DFT results

According to r2SCAN meta-GGA, a Ga atom (bonded to 4 O; 2.84 Å from the defect) at an O vacancy holding two H (charge +2; as one H on metal and a hydroxyl; the missing O was bonded to 4 Ga; nearest metals Ga at 1.8 Å, Ga at 2.1 Å, Ga at 2.2 Å, Ga at 2.4 Å and Ga at 3.3 Å) in amorphous Ga<sub>2</sub>O<sub>3</sub> (a-Ga<sub>2</sub>O<sub>3</sub>) (remark: not checked against measurements; a learned potential made the glass; without the cell's charged background, about 0.2 eV higher per unit of positive charge; with the core hole its sign may differ) has an initial-state gallium 1s core-electron binding energy minus its mean value in the film without defects of 0.27 eV and a Ga 1s binding energy shift without final-state effects, relative to the same atom in the absence of the defect of 0.32 eV.
At the r2SCAN meta-GGA level, a Ga atom (bonded to 5 O; 3.01 Å from the defect) at interstitial H (charge -1; as a hydroxyl; nearest metals In at 2.6 Å, Zn at 2.6 Å, Ga at 3.0 Å, Ga at 3.0 Å and Ga at 3.1 Å) in amorphous InGaZnO4 of low density (5.24 g/cm³) (remark: not checked against measurements; a learned potential made the glass; metals trap two of the electrons, and in HSE06 such forms are almost never as stable as charge +1; without the cell's charged background, about 0.2 eV higher per unit of positive charge; with the core hole its sign may differ) shows an initial-state gallium 1s core-electron binding energy minus its mean value in the film without defects of -0.49 eV and a Ga 1s binding energy shift without final-state effects, relative to the same atom in the absence of the defect of 0.07 eV.
At the r2SCAN meta-GGA level, a Ga atom (bonded to 4 O; 3.49 Å from the defect) at interstitial H (charge -1; as H on metal; nearest metals Zn at 1.6 Å, Zn at 1.9 Å, Ga at 2.2 Å, Ga at 3.0 Å and Ga at 3.1 Å) in a-Ga-Zn-O (cation ratio Ga:Zn = 1:1) (remark: not checked against measurements; a learned potential made the glass; usually not the lowest form at this charge; without the cell's charged background, about 0.2 eV higher per unit of positive charge; with the core hole its sign may differ) shows an initial-state gallium 1s core-electron binding energy minus its mean value in the film without defects of 0.07 eV and a Ga 1s binding energy shift without final-state effects, relative to the same atom in the absence of the defect of -0.28 eV.
According to r2SCAN meta-GGA, a Ga atom (bonded to 4 O; 2.87 Å from the defect) at an O vacancy (charge 0; the missing O was bonded to 1 In and 2 Ga; nearest metals Ga at 1.5 Å, In at 1.7 Å, Ga at 2.9 Å, In at 3.0 Å and Zn at 3.2 Å) in amorphous oxide with a metal composition of In:Ga:Zn = 4:2:3 (remark: not checked against measurements; a learned potential made the glass; with the core hole its sign may differ) has an initial-state gallium 1s core-electron binding energy minus its mean value in the film without defects of 0.14 eV and a Ga 1s binding energy shift without final-state effects, relative to the same atom in the absence of the defect of 0.23 eV.